{"formula": "BaAu3Cd2", "sg": "Pnma", "xc": "DFT-r2SCAN", "computed band gap [eV]": 0.00}
{"formula": "AgZnInSe3", "sg": "I-42d", "case": "start: r²SCAN, carriers: electrons", "xc": "G0W0@r2SCAN, with spin-orbit coupling where it matters, averaged at 300 K, over all directions", "mean electron mass by G0W0 [mₑ]": 0.113}
{"formula": "InNb3O9", "sg": "P2_1", "xc": "DFT-PBEsol", "shear modulus [GPa]": 37, "Young's modulus [GPa]": 99}
{"formula": "Ca3Ga4O9", "sg": "Cmm2", "xc": "r2SCAN0", "net magnetic moment [μB per atom]": 0.00}
{"formula": "wurtzite-stannite Cu2CdSiSe4", "xc": "r2SCANh", "volume [Å³ per atom]": 22.4}
{"formula": "SnAsTe3", "sg": "R3m", "xc": "DFT-r2SCAN", "net magnetic moment [μB per atom]": 0.00}
{"formula": "CdP4", "sg": "P2_1/c", "xc": "r2SCAN+rVV10", "shear modulus [GPa]": 33, "Young's modulus [GPa]": 86}
{"formula": "La2GdSi2(310) slab", "sg": "P4/mbm", "xc": "DFT-r2SCAN", "surface energy [J/m²]": 1.09}
{"formula": "Sr4CdO5", "sg": "I4/m", "xc": "DFT-HSE06", "computed band gap [eV]": 3.68}
{"formula": "Sr2ErBiO6", "sg": "P2_1/c", "xc": "DFT-HSE06", "remark": "4f levels left out", "computed band gap [eV]": 3.79}
{"formula": "Ho3Al4", "sg": "Immm", "xc": "DFT-r2SCAN", "formation energy [eV per atom]": -0.49}
{"formula": "La2MgO4", "sg": "Cmce", "case": "start: r²SCAN, carriers: holes", "xc": "G0W0@r2SCAN, with spin-orbit coupling where it matters, averaged at 300 K, over all directions", "mean hole mass by G0W0 [mₑ]": 3.29}
{"formula": "NbBr2Cl2", "sg": "Immm", "xc": "HSE06+D3", "net magnetic moment [μB per atom]": 0.00}
{"formula": "Cu2GaBS4(102) slab", "sg": "I-4", "xc": "r2SCAN+rVV10", "surface energy [J/m²]": 0.71}
{"formula": "TmZn3", "sg": "Pnma", "xc": "r2SCAN, from the optical spectrum", "plasma energy of the free electrons [eV]": 3.99}
{"formula": "TiV2N", "sg": "P4/nmm", "case": "partner: MgO(001), face: (0 0 1)", "xc": "a learned potential, on a structure that it relaxed and DFT didn't", "work of adhesion to MgO(001) by a learned potential, on a structure that it relaxed and DFT didn't [J/m²]": 2.34, "wetting ratio with MgO(001) by a learned potential, on a structure that it relaxed and DFT didn't": 0.53, "energy of the interface with MgO(001) by a learned potential, on a structure that it relaxed and DFT didn't [J/m²]": 1.05}
{"formula": "RuSb4", "sg": "C2/m", "xc": "Boltzmann equation in r2SCAN", "share of the lattice thermal conductivity that is tunnelling between modes at 300 K by the Boltzmann equation in r2SCAN [%]": 0.27, "mean width of the phonons, as a share of their frequency, at 300 K by the Boltzmann equation in r2SCAN [%]": 0.41}
{"formula": "Cr5Se8", "sg": "C2/m", "xc": "DFT-r2SCAN", "shear modulus [GPa]": 34, "Young's modulus [GPa]": 86}
{"formula": "ZrFe6Ge6", "sg": "P6/mmm", "xc": "DFT-r2SCAN", "net magnetic moment [μB per atom]": 0.00}
{"formula": "wolframite-type ScNbO4", "sg": "P2/c", "case": "temperature: 300", "xc": "Boltzmann equation in the hybrid HSE06", "mean lattice thermal conductivity at 300 K by the Boltzmann equation in HSE06 [W/(m K)]": 8.50, "lattice thermal conductivity in its worst direction at 300 K by the Boltzmann equation in HSE06 [W/(m K)]": 5.90, "ratio of the best direction's lattice thermal conductivity to the worst's at 300 K by the Boltzmann equation in HSE06": 1.83, "mean width of the phonons, as a share of their frequency, at 300 K by the Boltzmann equation in HSE06 [%]": 1.85, "share of the lattice thermal conductivity that is tunnelling between modes at 300 K by the Boltzmann equation in HSE06 [%]": 5.98}
{"formula": "Rb2Zn5As4", "sg": "Cmcm", "xc": "HISS", "computed band gap by HISS [eV]": 1.27, "computed excess of the least direct gap over the band gap by HISS [eV]": 0.41}
{"formula": "TiNb2C3", "sg": "P-3m1", "case": "spin-orbit: if heavy", "xc": "phonons alone in r2SCAN, at 300 K", "phonon-limited resistivity at 300 K [μΩ cm]": 22.08, "mean free path of electrons at 300 K in r2SCAN, with any correction for spin-orbit coupling [nm]": 4.4}
{"formula": "Bi10Se3", "sg": "R-3m", "xc": "r2SCAN+rVV10", "remark": "without scattering by electrons; metallic, and in good metals electrons carry most of the heat; the lattice part leaves out scattering by electrons, so may be too high", "mean lattice thermal conductivity with one isotope of each element at 300 K by the Boltzmann equation in r2SCAN [W/(m K)]": 1.33}
{"formula": "ScHf5Si4", "sg": "P4/m", "xc": "DFT-r2SCAN", "net magnetic moment [μB per atom]": 0.08}
{"formula": "V3Cr2B6", "sg": "Cmmm", "xc": "the RPA on formation and cohesion (on r2SCAN's orbitals)", "formation energy by the RPA [eV per atom]": -0.68}
{"formula": "FeTi2(PO4)3", "sg": "R-3c", "xc": "r2SCAN+U with the gap of HSE06, with independent particles", "film's extinction coefficient k at 248 nm": 0.61, "film's refractive index n at 248 nm": 2.08}
{"formula": "Tl2MgSiTe4", "sg": "I-42m", "xc": "DFT-r2SCAN", "density [g/cm³]": 6.22, "energy above competing phases [meV/atom]": -9, "cohesive energy [eV/atom]": 2.94}
{"formula": "GeSeS", "sg": "P21/c", "xc": "Boltzmann equation in r2SCAN+rVV10", "share of the lattice thermal conductivity that is tunnelling between modes at 300 K by the Boltzmann equation in r2SCAN [%]": 2.70, "ratio of the best direction's lattice thermal conductivity to the worst's at 300 K by the Boltzmann equation in r2SCAN": 3.71, "lattice thermal conductivity in its worst direction at 300 K by the Boltzmann equation in r2SCAN [W/(m K)]": 1.11, "mean width of the phonons, as a share of their frequency, at 300 K by the Boltzmann equation in r2SCAN [%]": 1.04, "mean lattice thermal conductivity at 300 K by the Boltzmann equation in r2SCAN [W/(m K)]": 2.50}
{"formula": "AlP", "sg": "Cmcm", "xc": "DFT-r2SCAN", "computed band gap [eV]": 0.00, "experiment": "AlP (adamantine, F-43m): band gap 2.41 eV (300 K)"}
{"formula": "Ba2CaGe2N2", "sg": "P2_1/m", "xc": "phonons alone in PBEsol, at 300 K", "mean free path of electrons at 300 K [nm]": 9.7}
{"formula": "BiNiO3", "sg": "P-1", "xc": "r2SCAN+U", "formation energy [eV per atom]": -1.19}
{"formula": "Cu3Sn", "sg": "P6_3/mmc", "xc": "r2SCAN, for the best-conducting or the mean polarisation", "remark": "above a zero of ε1 at 1.64 eV that is too damped to count", "energy of the lowest plasmon for the best-conducting or the mean polarisation [eV]": 14.66}